Calculated properties

palladium vacancy at the silicon-terminated (100) face of PdSi in the MnP structure, unreconstructed; RPBE + transition-state theory with r2SCAN vibrations (remark: the same calculation in r2SCAN missed its lab check on pure metals' adatoms; its lowest form is Si vacancy plus Si on Pd's site; another, rearranged cut of this plane is lower; this ideal face wouldn't be stable in equilibrium); log10 D of the defect itself, not weighted by its concentration, in cm²/s at 300 °C across [010] -11.9
Si adatom on Ni/Si-terminated δ-Ni2Si(001), unreconstructed, termination with the lowest surface energy; PBEsol + transition-state theory with r2SCAN vibrations (remark: the same calculation in r2SCAN missed its lab check on pure metals' adatoms; its lowest form is Si on Ni's site plus Ni adatom; this ideal face wouldn't be stable in equilibrium); log10 D of the defect itself, not weighted by its concentration, in cm²/s at 300 °C across [010] -8.8; log10(δD_s / cm³ s⁻¹) at 100 °C across [010], stoichiometric crystal -31.5; log10(δD_s / cm³ s⁻¹) at 300 °C across [010], stoichiometric crystal -23.8; log10(δD_s / cm³ s⁻¹) at 400 °C across [010], stoichiometric crystal -21.6
Si monovacancy on the mixed Si–W termination of C11b WSi2(103), unreconstructed; r2SCAN + transition-state theory with r2SCAN vibrations (remark: this method missed its lab check on pure metals' adatoms; this ideal face wouldn't be stable in equilibrium); log10 D of the defect itself, not weighted by its concentration, in cm²/s at 300 °C across [010] -14.3